DFT results

B diffusion hop along the Se_O–Si⁴⁺–O path in Si(001)/SiO<sub>2</sub> interface model B (around site 27, ∠Si–O–Si = 153° and 144°) by HSE06 (VASP, on relaxed structures, arrangements: 3) -> reaction energy of the hop 1.33 eV
silicon contacted by amorphous Ti<sub>0.33</sub>Si<sub>0.67</sub> (sample 3) with As in place of Si at site 1 of plane 3 (4 neighboring Si atoms) by HSE06+SOC -> segregation energy with respect to a bulk site -0.62 eV, n-SBH change -0.780 eV
Σ = 13 (320) boundary in copper by PET-MAD (a learned potential, grain ang: 22, relaxed ang: 15) -> grain boundary energy per unit area 0.82 J m-2, grain boundary excess volume 0.217 Å
C for Si in plane 1 (site 3, with 2 Ti and 3 Si as neighbours) at a contact of amorphous Ti0.50Si0.50 on Si, sample 4 by r2SCAN -> volume change on adding the dopant -19.4 Å^3, energy remaining after the dopant is removed 0.00023 eV, absolute value of the volume change that persists after the dopant is removed 0.25 Å^3
substitutional Ga on Si site 4 (2 Co and 3 Si neighbors) in layer 2 of the a-Co<sub>0.50</sub>Si<sub>0.50</sub>/Si interface (sample 1) by r2SCAN (VASP, unrelaxed, k points: 2) -> segregation energy with respect to a bulk site -0.62 eV, n-SBH change 0.04 eV
(10-13) grain boundary in Ru with interstitial P at site 1 by r2SCAN -> E<sub>seg</sub> per defect -0.66 eV, grain boundary excess volume 0.438 Å
O–Si⁴⁺–O hop of B around site 90 (∠Si–O–Si = 138° and 123°) in a-SiO<sub>2</sub> with one V<sub>O</sub> by HSE06 -> migration barrier E<sub>m</sub> 2.24 eV
(20-23) grain boundary in Ru with interstitial C at site 1 by r2SCAN -> grain boundary excess volume 0.363 Å, specific resistance 0.676 fΩ m²
+1%-strained technetium (0001) surface with adsorbed O atoms by r2SCAN (VASP, free layers: 2, k points: 12, layers: 4) -> E<sub>ad</sub> of O at 1/4 ML coverage -3.85 eV, differential adsorption energy of oxygen on going from 1/4 to 1/2 monolayer -3.60 eV
substitutional B on Si site 3 (4 Ti and 2 Si neighbors) in layer 1 of the a-Ti<sub>0.50</sub>Si<sub>0.50</sub>/Si interface (sample 14) by r2SCAN (VASP, relaxed, k points: 4) -> segregation energy with respect to a bulk site 0.3 eV, n-SBH change 0.240 eV, volume change on adding the dopant -20.7 Å^3
O* on Pt_ML/Ir(111) after O<sub>2</sub> exposure (1000 L, T = 400 K) by kinetic Monte Carlo on r2SCAN (VASP) -> oxygen surface coverage 0.00 ML
Al diffusion along Si⁴⁺–O–Si⁴⁺ in a-SiO<sub>2</sub> (model B, crossing 27, ∠Si–O–Si = 137°) by HSE06 (VASP, on relaxed structures, arrangements: 3, cutoff ev: 600, fock grid: Normal, mesh: 1) -> reaction energy of the hop -0.01 eV
O/W/Mo/W(110) at +1% strain by RPA (VASP, free layers: 3, layers: 6) -> incremental adsorption energy of O from 1/2 to 1 ML coverage -3.62 eV
O* on Rh_ML/Ru(0001) after O<sub>2</sub> exposure (1 L, T = 700 K) by r2SCAN (VASP) -> chemisorption energy of the last oxygen atoms added -2.04 eV, mean ΔE<sub>ads</sub> per adsorbed O atom -2.04 eV
fluorine migrating along the Si(0)-Si(III)-O linkage at the interface between (111) silicon and SiO<sub>2</sub> (model A, entry 45, 2.36 Å Si-Si bond, 141° Si-O-Si angle, total charge -1) by HSE06 (VASP, on relaxed structures, arrangements: 3) -> reaction energy of the hop -1.51 eV
Σ5 (310) grain boundary in molybdenum with oxygen replacing the host atom at the spacious site by r2SCAN -> E<sub>seg</sub> per defect -1.20 eV, grain boundary excess volume 0.829 Å
substitutional P on Si site 2 (1 Zr and 4 Si neighbors) in layer 2 of the a-Zr<sub>0.50</sub>Si<sub>0.50</sub>/Si interface (sample 2) by r2SCAN (VASP, unrelaxed) -> segregation energy with respect to a bulk site -0.48 eV, n-SBH change -0.254 eV
substitutional Ga on Si site 2 (2 Ge and 2 Si neighbors) in layer 2 of the a-Ti<sub>0.50</sub>(Si,Ge)0.50/Si<sub>0.5</sub>Ge<sub>0.5</sub> interface (sample 3) by r2SCAN (our DFT code, on VASP's structure) -> segregation energy with respect to a bulk site -0.4 eV, n-SBH change 0.180 eV
Sn for Si in plane 4 (site 1, with 4 Si as neighbours) at a contact of amorphous Ti0.50Si0.50 on Si, sample 14 by r2SCAN -> volume change on adding the dopant 6.96 Å^3, energy remaining after the dopant is removed 0.00033 eV, absolute value of the volume change that persists after the dopant is removed 0.23 Å^3
O hop via Si(0)-Si(1+)-O (Si(001)/SiO<sub>2</sub> interface, model A, entry no. 16, r(Si-Si) = 2.34 Å, θ(Si-O-Si) = 139°) by r2SCAN (VASP, on a learned potential's structure, mesh: 2) -> energy of formation relative to the atom in the silicon crystal -0.36 eV
a Σ3(111) grain boundary in Mo with C in hole 1 by r2SCAN -> E<sub>seg</sub> per defect -2.16 eV, grain boundary excess volume 0.450 Å, specific resistance 1.034 fΩ m²
Σ5(210) boundary in copper modeled in a 2-fold cell with an interstitial carbon impurity at site 1 by r2SCAN (VASP, on a learned potential's structure, cutoff ev: 450, mesh ang: 32) -> E<sub>seg</sub> per defect -0.88 eV, grain boundary energy per unit area 0.52 J m-2
Sb for Si in plane 4 (site 1, with 4 Si as neighbours) at a contact of amorphous Ni0.50Si0.50 on Si, sample 1 by r2SCAN -> volume change on adding the dopant 7.24 Å^3, energy remaining after the dopant is removed 0.0014 eV, absolute value of the volume change that persists after the dopant is removed 0.067 Å^3
selenium impurity in a cavity of the amorphous Ti<sub>0.50</sub>Si<sub>0.50</sub> overlayer at its contact with the silicon substrate (site 2, neighbouring 2 Ti and 6 Si, sample 1) by HSE06+SOC -> segregation energy with respect to a bulk site -2.13 eV, n-SBH change 0.05 eV